Calculated properties

Within DFT (r2SCAN), an N-Si2 dangling bond near the polar GaN/Si₃N₄ interfaces (interface 2 between GaN (N face, (0001̄)) and amorphous Si₃N₄, 3.4 Å into the Si₃N₄) (remark: one site in one model; shallow levels aren't counted) is found to have a lowest-energy charge state with the Fermi level at the GaN valence band edge of 0.00 e and a stable charge q at the GaN conduction-band edge Fermi level position of -1 e.